Calculated properties

Crystal, Symmetry, Case, Functional, Nearest-neighbor Mn–O distance (2 O atoms) [Å], Stretching force constant between manganese and each of its 2 nearest oxygen atoms [eV/Å²], Manganese–oxygen separation for the 3rd to 5th closest neighbouring oxygen atoms [Å], Spring constant for stretching between manganese and the 3rd to 5th closest oxygen atoms [eV/Å²]
indium gallium zinc oxide, R3m, "Mn_Ga center, ordered structure, neutral charge state, 4 unpaired electrons", r2SCAN, 1.91, 7.6, 1.97, 5.0